Fe6IrGe [R-3m]
functional: r2SCAN
unscreened plasma energy of free electrons: 5.11 eV
least unscreened plasma energy over polarisations: 4.80 eV
lowest plasmon: 16.46 eV
plasmonic quality −ε1/ε2 at 633 nm: 0.23
sunlight absorbed by an opaque piece: 37 %
daylight through a 10 nm film: 23 %

SrMo2Ge2C [P4/mmm]
functional: r2SCAN
unscreened plasma energy of free electrons: 3.54 eV
least unscreened plasma energy over polarisations: 2.10 eV
lowest plasmon: 17.45 eV
sunlight absorbed by an opaque piece: 48 %
daylight through a 10 nm film: 24 %
width of hyperbolic range: 0.05 eV